Calculated properties

## Σ51 (117)[1-10] symmetric tilt grain boundary in fcc Cu, pulled along its normal at 0 K with the lateral lattice held, 48-site bicrystal 2.5 Å across at its narrowest with boundaries 12 Å apart
DFT-r2SCAN results
remark: not checked against measurements
change in the ideal tensile strength from the perfect crystal's (that being pulled the same way in its smallest cell): -30.8 %

## (2×1) dimer reconstruction of silicon (100) bearing one chemisorbed hydrogen atom on each dimer atom, reaction Si-H* + Ge(OEt)4 → Si-Ge(OEt)3* + EtOH (ligand exchange on a hydrogen-ended surface), 1.18 nm² cell
transition-state theory on HSE06-D3(BJ)//r2SCAN+rVV10 results
remark: not checked against measurements; crowded by its periodic images
log10 of the rate constant of crossing the barrier in s⁻¹ (from the adsorbed state, 100 °C): -6.2
log10 of the rate constant of crossing the barrier in s⁻¹ (from the adsorbed state, 200 °C): -2.2
log10 of the rate constant of crossing the barrier in s⁻¹ (from the adsorbed state, 300 °C): 0.4
log10 of the rate constant of crossing the barrier in s⁻¹ (from the adsorbed state, 400 °C): 2.3

## gaseous InH(OEt), name: ethoxohydridoindium
binary-encounter-Bethe (BEB) theory on G0W0 levels//ωB97X-D3(BJ) results
remark: not checked against measurements
electron-impact ionization rate coefficient (Maxwellian electrons, kT = 2 eV): 5e-16 m³/s
electron-impact ionization rate coefficient (Maxwellian electrons, kT = 3 eV): 3.3e-15 m³/s
electron-impact ionization rate coefficient (Maxwellian electrons, kT = 5 eV): 1.9e-14 m³/s
electron-impact ionization rate coefficient (Maxwellian electrons, kT = 10 eV): 9.1e-14 m³/s

## (-111)-oriented monoclinic HfO2 after surface hydroxylation (2.3 × 10¹⁴ terminal and 2.3 × 10¹⁴ bridging OH groups/cm²), I atom (in I3Si; bonded to Si; one of 2 alike) of reacted SiI4 (split into I3Si (on Hf and O) and I (on Hf)), coverage 0.76 per nm²
r2SCAN ΔSCF on r2SCAN+rVV10 geometries results
remark: its lab check passed, but had no case like this; other products may be lower
core-level I 3d5/2 binding energy (from the vacuum level of the adsorbate-free surface, calibrated to one measured line): 625.57 eV